[r²SCAN] Yb2LuNbO6 (#14): net magnetic moment = 0.00 μB per atom
[r²SCANh] Ca7Ga16SiSe16S16 (#3): net magnetic moment = 0.00 μB per atom
[r²SCAN] Ba5Sc2Nb14O23F2 (#139): net magnetic moment = 0.00 μB per atom
[r²SCAN] CsTa8B2Te8 (#83): net magnetic moment = 0.00 μB per atom
[r²SCAN] AcSi (#63): net magnetic moment = 0.00 μB per atom
[r²SCAN] La2MgPdO6 (#14): net magnetic moment = 0.00 μB per atom
[HSE] Mg3WN4 (#31): net magnetic moment = 0.00 μB per atom
[r²SCAN+rVV10] Pb2CdS3 (P-3m1): net magnetic moment = 0.00 μB per atom
[r²SCAN] Rb2Hf6Ti9C12O6 (#162): net magnetic moment = 0.00 μB per atom
[r²SCAN] Pd3Tl (#25): net magnetic moment = 0.00 μB per atom
[r²SCAN] Ti2Mo3CoAl2 (C2/m) (remark: the magnetic order is undecided): net magnetic moment = 0.00 μB per atom
[r²SCAN+rVV10] MgBe2S3 (#36): net magnetic moment = 0.00 μB per atom
[r²SCAN+rVV10] ScHfP2 (I41/amd): net magnetic moment = 0.00 μB per atom
[r²SCAN] VMo7PdAu3 (#10): net magnetic moment = 0.00 μB per atom
[r²SCAN] ZrMnAl (Imma): net magnetic moment = 0.80 μB per atom
[r²SCAN] Al3CrO6 (R3): net magnetic moment = 0.00 μB per atom
[r²SCAN+rVV10] Cd4ZnSe5 (#160): net magnetic moment = 0.00 μB per atom
[r²SCAN+U] FeB7As8O32 (#82) (remark: the magnetic order is undecided): net magnetic moment = 0.10 μB per atom
[r²SCAN] ZrNiGe (#189): net magnetic moment = 0.00 μB per atom
[r²SCAN] Sr2LaV2O7 (#63): net magnetic moment = 0.00 μB per atom
[r²SCAN] Pb4Mg2Nb3SbO20 (Pc): net magnetic moment = 0.00 μB per atom
[HSE] MgZn5O6 (#185): net magnetic moment = 0.00 μB per atom
[r²SCAN+rVV10] Na3Ga3SiSe8 (#125): net magnetic moment = 0.00 μB per atom
[r²SCAN] Cd4Ti8N7 (R-3m): net magnetic moment = 0.00 μB per atom